Computed values

InSnSbO6 (Cm) by HSE06 hybrid DFT => calculated smallest valence-to-conduction band separation at the same k-point 2.71 eV, ρ 6.44 g/cm3, formation energy with respect to competing phases 95 meV/atom